Within HSE06 on r2SCAN geometries, an O atom (of a hydroxyl; neighbours In at 2.14 Å (which has 5 O), In at 2.17 Å (6 O); H at 0.966 Å; 0.97 Å from the defect) at interstitial H (charge +1; as a hydroxyl; nearest metals In at 2.8 Å, Zn at 2.8 Å, In at 2.9 Å, Ga at 3.4 Å and In at 3.7 Å) in amorphous 10:1:1 indium-gallium-zinc oxide (remark: such values missed their lab check; a learned potential made the glass; includes a lasting rearrangement of the glass; the sign means little, as η is near 1) is found to have a ¹⁷O C_Q of -7.11 MHz and an asymmetry ηQ of the quadrupole coupling tensor of 0.94.

Within HSE06 on r2SCAN geometries, an O atom (bonded to 3 Ga; 3.46 Å from the defect) at an O vacancy (charge +2; the missing O was bonded to 3 Ga; nearest metals Ga at 1.9 Å, Ga at 2.2 Å, Ga at 2.8 Å, Ga at 3.0 Å and Ga at 3.3 Å) in a-InGaO (In:Ga = 1:5) (remark: such values missed their lab check; a learned potential made the glass; includes a lasting rearrangement of the glass) is found to have a ¹⁷O C_Q of 6.05 MHz.

An O atom (bonded to 3 In; 2.99 Å from the defect) at interstitial H (charge +1; as a hydroxyl; nearest metals In at 2.5 Å, Ga at 2.7 Å, In at 2.7 Å, In at 2.8 Å and Ga at 2.9 Å) in a-InGaO (In:Ga = 1:1) was studied in r²SCAN (remark: such values missed their lab check; a learned potential made the glass), where its ¹⁷O C_Q equals 4.40 MHz and its asymmetry ηQ of the quadrupole coupling tensor equals 0.40.

Within LAK on r2SCAN geometries, an O atom (bonded to 1 Ga and 3 Zn at 1.89 to 2.12 Å) in amorphous 1:3:6 indium-gallium-zinc oxide (pristine, quenched model 8) (remark: such values missed their lab check; a learned potential made the glass; the sign means little, as η is near 1) is found to have a ¹⁷O C_Q of 3.31 MHz.